{"formula": "Ba2ReO4", "sg": "I4/mmm", "xc": "DFT-HSE06", "volume [Å³/atom]": 15.5}
{"formula": "Na2Cd3S6", "sg": "P1", "xc": "r2SCAN+rVV10", "volume [Å³/atom]": 23.1}
{"formula": "Sr₂La₂O₅", "sg": "Cmce, orthorhombic", "xc": "DFT-HSE06", "volume [Å³/atom]": 15.9}
{"formula": "Cu₆WO₆F₆", "sg": "R3̄, rhombohedral", "xc": "DFT-r2SCAN", "volume [Å³/atom]": 11.1}